First-principles data

Mg (Im-3m)
functional: PBEsol
near-Fermi-level density of states (DOS, window half-width ≈ 0.4 eV): 0.451 states/eV per atom
C<sub>11</sub>: 36.88 GPa
C<sub>12</sub>: 37.41 GPa
C<sub>44</sub>: 40.37 GPa

Au-Ga compound AuGa (Pnma), platinum at the gold position, Pt doping level: 12.5%
functional: PBE
near-Fermi-level density of states (DOS, window half-width ≈ 0.4 eV): 0.267 states/eV per atom

Fe-Co-Ni compound Fe<sub>7</sub>Co<sub>5</sub>Ni<sub>2</sub> (Cmmm)
functional: PBEsol
near-Fermi-level density of states (DOS, window half-width ≈ 0.4 eV): 0.933 states/eV per atom
spin polarisation near the Fermi level: -67.50 %
largest on-site spin moment: 2.830 μB

aluminum hafnium zirconium carbide Al<sub>4</sub>HfZrC<sub>5</sub> (Cm)
functional: rev-vdW-DF2
near-Fermi-level density of states (DOS, window half-width ≈ 0.4 eV): 0.154 states/eV per atom

Sn2Si3C4Ge (Cm), neutral Ge-on-C antisite (site 3 of 4), 30-atom cell
functional: AM05
near-Fermi-level density of states (DOS, window half-width ≈ 0.4 eV): 0.100 states/eV per atom

InGa2As2Sb (P3m1), neutral Ga-on-In antisite, 24-atom cell
functional: LDA
remark: doubtful
near-Fermi-level density of states (DOS, window half-width ≈ 0.4 eV): 0.045 states/eV per atom

InGaNAs (Pmm2), silicon at the arsenic position, -2% biaxial strain in the (100) plane (indexed on the ordered cell), 25% Si doping
functional: PBE+D3(BJ)
near-Fermi-level density of states (DOS, window half-width ≈ 0.4 eV): 0.169 states/eV per atom

AlB2-type TaB2 (P6/mmm), neutral O interstitial, 24-atom cell
functional: r2SCAN
near-Fermi-level density of states (DOS, window half-width ≈ 0.4 eV): 0.265 states/eV per atom

Ru-Ni-Al compound RuNiAl<sub>2</sub> (Fm-3m), neutral ruthenium vacancy, 32-atom simulation cell
functional: PBEsol
near-Fermi-level density of states (DOS, window half-width ≈ 0.4 eV): 0.335 states/eV per atom

ZrWS3Se (P3m1), neutral W vacancy, 24-atom cell
functional: PBE
near-Fermi-level density of states (DOS, window half-width ≈ 0.4 eV): 0.533 states/eV per atom

C15 ZrV2 (Fd-3m), Ta substituting for V, 1 in 16
functional: LDA
remark: doubtful
near-Fermi-level density of states (DOS, window half-width ≈ 0.4 eV): 1.755 states/eV per atom

AuInGe<sub>2</sub>N<sub>4</sub> (I-4), magnesium at the indium position, substituted fraction x = 1/4
functional: PBEsol
remark: doubtful
near-Fermi-level density of states (DOS, window half-width ≈ 0.4 eV): 0.142 states/eV per atom

hafnium molybdenum nitride HfMoN<sub>2</sub> (P-6m2), vanadium at the molybdenum position, V doping level: 11.1%
functional: PBEsol
near-Fermi-level density of states (DOS, window half-width ≈ 0.4 eV): 0.542 states/eV per atom

Hf<sub>4</sub>CN<sub>3</sub> (Pm-3m), zirconium at the hafnium position (next to 2 C and 4 N), substituted fraction x = 1/16
functional: r2SCAN
near-Fermi-level density of states (DOS, window half-width ≈ 0.4 eV): 0.269 states/eV per atom

NiAl<sub>3</sub> (nickel trialuminide) (Cmmm)
functional: AM05
near-Fermi-level density of states (DOS, window half-width ≈ 0.4 eV): 0.426 states/eV per atom

Sc-Cd compound ScCd<sub>3</sub> (P6<sub>3</sub>/mmc)
functional: PBE
near-Fermi-level density of states (DOS, window half-width ≈ 0.4 eV): 0.591 states/eV per atom

nickel palladium platinum silicide Ni<sub>3</sub>PdPt<sub>2</sub>Si<sub>3</sub> (Amm2)
functional: r2SCAN
near-Fermi-level density of states (DOS, window half-width ≈ 0.4 eV): 0.235 states/eV per atom
enthalpy of mixing ΔH<sub>mix</sub> from the Amm2 end members Pd<sub>4</sub>Pt<sub>2</sub>Si<sub>3</sub> and Ni<sub>4</sub>Pt<sub>2</sub>Si<sub>3</sub>: 61.14 meV atom⁻¹

Zr2Rh (I4/mcm), neutral Zr-on-Rh antisite, 24-atom cell
functional: r2SCAN
near-Fermi-level density of states (DOS, window half-width ≈ 0.4 eV): 1.173 states/eV per atom

cobalt nickel palladium silicide Co<sub>6</sub>NiPdSi<sub>8</sub> (R3)
functional: PBEsol
near-Fermi-level density of states (DOS, window half-width ≈ 0.4 eV): 0.354 states/eV per atom
enthalpy of mixing ΔH<sub>mix</sub> from the R3 end members Co<sub>3</sub>NiSi<sub>4</sub> and Co<sub>3</sub>PdSi<sub>4</sub>: 1.360 meV atom⁻¹

B2 RhAl (Pm-3m), Cu substituting for Rh, 1 in 16
functional: r2SCAN+SOC
near-Fermi-level density of states (DOS, window half-width ≈ 0.4 eV): 0.327 states/eV per atom

scandium gallium carbide Sc<sub>3</sub>GaC (Pm-3m), neutral scandium on the gallium site, 35-atom simulation cell
functional: PBE
near-Fermi-level density of states (DOS, window half-width ≈ 0.4 eV): 0.583 states/eV per atom

hafnium zirconium titanium nitride HfZrTi<sub>2</sub>N<sub>4</sub> (P-1), bismuth at the titanium position, substituted fraction x = 1/8
functional: r2SCAN
near-Fermi-level density of states (DOS, window half-width ≈ 0.4 eV): 0.367 states/eV per atom

Ta-V-Cr compound TaV<sub>4</sub>Cr (F-43m), neutral chromium on the vanadium site, 24-atom simulation cell
functional: PBE
near-Fermi-level density of states (DOS, window half-width ≈ 0.4 eV): 0.713 states/eV per atom

Nb4AsP3 (Pmm2), neutral Nb vacancy (site 1 of 4), 32-atom cell
functional: r2SCAN
near-Fermi-level density of states (DOS, window half-width ≈ 0.4 eV): 0.422 states/eV per atom